Calculated properties

orthorhombic Cs₃FeCl₅ (Cmcm)
functional: r²SCAN+rVV10
volume: 30.4 Å³ per atom

HfSeS (P3m1)
functional: r²SCAN
volume: 25.1 Å³ per atom

Mg(OH)2·H2O (Cc)
functional: r²SCAN
volume: 6.9 Å³ per atom

CeIrCu (Pnma)
functional: r²SCAN
volume: 18.4 Å³ per atom